DFT results

## TiW₇ [P2/m], neutral W_Ti center, supercell size: 32 atoms, chemical potential limit: Ti-rich
DFT (PBE) results
E_form: 0.20 eV

## C₃NbTaTi [Cm], neutral V_Nb center, biaxially strained by +0.75% in the (10-10) plane, supercell of 24 atoms, pure-element chemical potentials
DFT-LDA results
E_form: 6.13 eV

## Ga4PAs3 [Pmm2], neutral As vacancy (site 2 of 2), 32-atom cell, from the pure elements
PBE+D3(BJ) results
remark: doubtful: it includes the strain energy of another functional's geometry
E_form: 3.20 eV

## stishovite (silicon(IV) oxide) [P4₂/mnm], neutral V_Si center, (001) biaxial strain ε = -3.6%, 24-atom cell, Si-rich limit
PET-OMat-S (machine-learned potential) results
E_form: 13.69 eV

## Zr4ZnGeC2 [P-6m2], neutral C vacancy, 32-atom cell, from the pure elements
DFT (PBE) results
E_form: 2.87 eV

## ordered Ge₀.₈₇₅Si₀.₁₂₅ [P3m1], neutral Si_Ge center (site 5 of 7), supercell size: 32 atoms, chemical potential limit: Ge-rich
PET-OMat-S (machine-learned potential) results
E_form: -0.03 eV

## 6R-tantalum disulphide, neutral Bᵢ center, supercell size: 24 atoms, chemical potential limit: S-rich
r2SCAN+rVV10 results
E_form: 0.90 eV

## ordered WS₁.₂₅Se₀.₇₅ [P3m1], neutral V_Se center (site 2 of 3), 36-atom simulation cell, with respect to the elemental phases
PBE+D3(BJ) results
E_form: 2.83 eV

## C₅GeSi₆ [Cm], neutral Si_C center (site 5 of 5), 24-atom simulation cell, with respect to the elemental phases
vdW-DF-cx results
remark: doubtful: it includes the strain energy of another functional's geometry
E_form: 3.05 eV

## Si2GeO6 [C2], neutral Si-on-Ge antisite, 36-atom cell, from the pure elements
DFT (r2SCAN) results
remark: doubtful: it includes the strain energy of another functional's geometry
E_form: -3.95 eV

## AsCaO₆Sb [P312], neutral Caᵢ center, 27-atom simulation cell, with respect to the elemental phases
revTPSS results
remark: doubtful: it includes the strain energy of another functional's geometry
E_form: -0.28 eV

## AuPt [R-3m], neutral V_Au center, supercell size: 32 atoms, chemical potential limit: Au-rich
DFT (r2SCAN) results
E_form: 0.60 eV

## ordered AlSe₀.₇₅S₀.₂₅ [P3m1], neutral Seᵢ center, 32-atom simulation cell, with respect to the elemental phases
PBE+D3 results
remark: doubtful: it includes the strain energy of another functional's geometry
E_form: -0.22 eV

## BiSScTe₂ [R3m], neutral V_S center (6-fold site), 30-atom simulation cell, with respect to the elemental phases
PBE+D3(BJ) results
E_form: 4.14 eV

## Al₃As₄Ga₃P₂ [P3m1], neutral V_P center (next to 1 Al and 3 Ga), 36-atom simulation cell, with respect to the elemental phases
DFT (PBE) results
remark: doubtful: it includes the strain energy of another functional's geometry
E_form: 3.18 eV

## L10 TiGa [P4/mmm], neutral O interstitial, 32-atom cell, Ga-rich
DFT-LDA results
remark: doubtful: it includes the strain energy of another functional's geometry
E_form: -3.38 eV

## Mg2SnGeO6 [R3], neutral Sn vacancy, 40-atom cell, from the pure elements
DFT (PBE) results
E_form: 9.82 eV

## dicopper oxide [Pn-3m], neutral V_O center, supercell size: 24 atoms, chemical potential limit: O-rich
DFT (PBEsol) results
remark: doubtful
E_form: 2.25 eV

## Al₂As₃In [P3m1], neutral Liᵢ center, 24-atom simulation cell, with respect to the elemental phases
DFT-LDA results
remark: doubtful
E_form: -0.01 eV

## Co₃Ni₂Si₁₀ [C2/m], neutral V_Si center (site 3 of 5), 45-atom simulation cell, with respect to the elemental phases
DFT (r2SCAN) results
E_form: 1.65 eV

## Ga4TeSe3 [P3m1], neutral Te-on-Se antisite (site 3 of 3), 32-atom cell, from the pure elements
PBE+D3(BJ) results
E_form: 0.55 eV

## NaLiTaNbO6 [R3], neutral O vacancy (3-fold site), 40-atom cell, from the pure elements
MACE-MPA-0+D3(BJ) (machine-learned potential) results
E_form: 5.60 eV

## AlAsGaN [P3m1], neutral V_N center, 36-atom simulation cell, with respect to the elemental phases
DFT (PBEsol) results
E_form: 1.23 eV

## Al₄MnTe₈Zn [P1], neutral Alᵢ center, 28-atom simulation cell, with respect to the elemental phases
DFT-LDA results
remark: doubtful: it includes the strain energy of another functional's geometry
E_form: 1.40 eV

## nickel disilicide [Fm-3m], neutral V_Ni center, supercell size: 24 atoms, chemical potential limit: Ni-rich
DFT (PBEsol) results
E_form: 2.43 eV

## As₆B₅Ga [Cm], neutral V_B center (site 3 of 5), 36-atom simulation cell, with respect to the elemental phases
DFT (PBE) results
E_form: 0.88 eV

## C₂Hf₄N₃Ti [Cm], neutral Ti_Hf center (site 3 of 4), 30-atom simulation cell, with respect to the elemental phases
DFT (PBE) results
remark: doubtful: it includes the strain energy of another functional's geometry
E_form: 0.33 eV

## Pb₃SeTe₂ [P-3m1], neutral V_Pb center (next to 3 Se and 3 Te), 24-atom simulation cell, with respect to the elemental phases
DFT (PBE) results
E_form: 2.02 eV

## ordered Si₀.₅Ge₀.₅ [Cm], neutral V_Ge center (site 3 of 5), supercell size: 30 atoms, chemical potential limit: Si-rich
MACE-MPA-0 (machine-learned potential) results
E_form: 2.54 eV

## ordered CdS₀.₂₅Se₀.₇₅ [P3m1], neutral V_S center, 32-atom simulation cell, with respect to the elemental phases
DFT (PBEsol) results
E_form: 2.69 eV

## ordered In₀.₆Ga₀.₄P₀.₆As₀.₄ [Cm], neutral V_Ga center (next to 3 As and 1 P), 30-atom simulation cell, with respect to the elemental phases
DFT (r2SCAN) results
remark: doubtful
E_form: 4.03 eV

## ordered W₀.₅Mo₀.₅Se₀.₅S₀.₅Te [P3m1], neutral W_Te center (site 1 of 4), 36-atom simulation cell, with respect to the elemental phases
SevenNet-l3i5 (machine-learned potential) results
remark: doubtful: it includes the strain energy of another functional's geometry
E_form: 3.51 eV